Computed values

DFT-r2SCAN gives Y6NiAl2 (P-62m) (remark: metallic, and in good metals electrons carry most of the heat) a K/G of 1.86, a v_l of 4.67 km s⁻¹, a shear sound velocity of 2.61 km s⁻¹, a Debye sound velocity v_D of 2.91 km s⁻¹, a T_Debye of 290 K and an amorphous limit of the lattice thermal conductivity of 0.62 W/mK. DFT-r2SCAN gives NdCoGa (Pnma) a Fermi-level density of states of 0.53 per eV per atom. DFT-HSE06 predicts that Rb2Cr2NpS6 (C2/m) has a computed min. direct gap of 2.52 eV. DFT-HSE06 gives KHI (R3m) a computed min. direct gap of 5.49 eV, a bandgap calculated with spin–orbit coupling (SOC) of 5.15 eV and a computed SOC-corrected minimum direct gap of 5.15 eV.